Calculated properties

Si (elemental silicon), substitutional In paired with substitutional Pt, net spin 1 μB at charge 0 and 0 μB at charge -1
functional: r2SCAN
remark: such energies were too low in their lab check
vertical emission energy for radiative capture of an electron by the defect in charge state 0: 0.07 eV
vertical optical ionization energy, electron to the conduction band, initial charge state -1: 0.34 eV
Eem for hole capture at q = -1 (vertical, if radiative): 0.43 eV
E_opt (vertical), hole photoionization to the valence band from charge 0: 0.70 eV

monoclinic hafnium(IV) oxide, Ba dopant on a Hf site paired with an O vacancy, on the O site with 3 Hf neighbours at a mean 2.08 Å, net spin 0 μB at charge +2 and 1 μB at charge +1
functional: DD-r2SCAN
remark: one charge is never the lowest (negative U); such values missed their lab check
vertical emission energy for radiative capture of an electron by the defect in charge state +2: 0.58 eV

3C-carborundum [No. 216], Cl dopant on a C site, net spin 1 μB at charge +2 and 0 μB at charge +1
functional: r2SCAN
remark: such energies were too low in their lab check
vertical emission energy for radiative capture of an electron by the defect in charge state +2: 0.31 eV
vertical optical ionization energy, electron to the conduction band, initial charge state +1: 0.55 eV
Eem for hole capture at q = +1 (vertical, if radiative): 1.18 eV
E_opt (vertical), hole photoionization to the valence band from charge +2: 1.42 eV

alpha-quartz SiO2 [P3221], F on O's site next to a vacancy of O, net spin 1 μB at charge 0 and 0 μB at charge -1, in a metastable form at charge -1
functional: DD-r2SCAN
remark: such values missed their lab check
vertical emission energy for radiative capture of an electron by the defect in charge state 0: 0.95 eV
vertical optical ionization energy, electron to the conduction band, initial charge state -1: 3.88 eV
Eem for hole capture at q = -1 (vertical, if radiative): 6.70 eV
E_opt (vertical), hole photoionization to the valence band from charge 0: 9.63 eV

GaN (gallium mononitride), Al dopant on a Ga site paired with a Li dopant on a Ga site, net spin 1 μB at charge -1 and 0 μB at charge -2
functional: r2SCAN
remark: such energies were too low in their lab check
vertical emission energy for radiative capture of an electron by the defect in charge state -1: 1.08 eV
E_opt (vertical), hole photoionization to the valence band from charge -1: 1.28 eV

monoclinic gallium sesquioxide, Li dopant on a Ga site paired with an O vacancy, on the Ga site with 4 O neighbours at a mean 1.84 Å and the O site with 3 Ga neighbours at a mean 1.91 Å, net spin 2 μB at charge +2 and 1 μB at charge +1
functional: DD-r2SCAN
remark: the host also self-traps holes; such values missed their lab check
Eem for hole capture at q = +1 (vertical, if radiative): 0.11 eV
E_opt (vertical), hole photoionization to the valence band from charge +2: 2.88 eV

HfZrO4 (hafnium zirconate) [No. 7], Y dopant on a Zr site, net spin 2 μB at charge +1 and 1 μB at charge 0
functional: r2SCAN
remark: the same atoms are lower as another defect; one charge would lose its carrier to a band; such energies were too low in their lab check
vertical emission energy for radiative capture of an electron by the defect in charge state +1: 3.80 eV